GGA-PBEsol predicts that B5P3As2 [R3m] has a softest optical mode frequency at q = 0 (negative if unstable) of 105.6 1/cm, a mean electronic dielectric constant ε∞ of 9.571, a static refractive index n(0) averaged over directions of 3.094 and a linear birefringence (e-ray index minus o-ray index) of 0.015.